First-principles data

* bare (0001)-oriented ruthenium surface, C atom (bonded to 3 H and N) of intact adsorbed MeNH2, coverage 0.99 per nm²: RPBE ΔSCF on r2SCAN+rVV10 geometries (remark: its lab check passed, but had no case like this) C 1s core-electron binding energy (CEBE) from EF on a scale anchored to one measured line 285.67 eV